Calculated properties

Formula & Space group & Theory & Calculated minimum direct energy gap [eV] \\
\hline
triclinic KMn$_{2}$O$_{3}$(OH) & P$\bar{1}$, triclinic & r²SCAN+U+rVV10 & 1.89 \\
trigonal CsRb$_{2}$LuTa$_{2}$O$_{8}$ & P$\bar{3}$m1, trigonal & HSE06 & 6.03 \\